DFT results

formula	space group	method	remark	energy of N2's fragments side by side in RPBE [eV]
(110)-oriented AlCoFeTi surface	F4̄3m, cubic	RPBE	on (110), next to Al, Co, Fe and Ti	-2.06
(101)-oriented MoHfSi surface	Pnma, orthorhombic	RPBE	on (101), next to Hf, Mo and Si	-1.69
(0001)-oriented Ta₂BS surface	P6₃/mmc, hexagonal	RPBE	on (0001), next to B and Ta	-0.41
(101)-oriented In₂Ca₄N surface	I4₁/amd, tetragonal	RPBE	on (101), next to Ca, In and N	0.74